ZrSeF2 (P2/m) | r²SCAN+rVV10 | formation enthalpy: -3.07 eV/atom
TaNb3N4 (P63/mmc) | r2SCAN | magnetic moment per atom: 0.00 Bohr magnetons per atom
NaSr3Nb6W3Te3O36 (P-3m1) | r2SCAN | formation enthalpy: -2.33 eV/atom
ZnMnSe2 (Pmn2_1) | r²SCAN+rVV10 | modulus of elasticity in shear: 20 GPa | modulus of elasticity: 55 GPa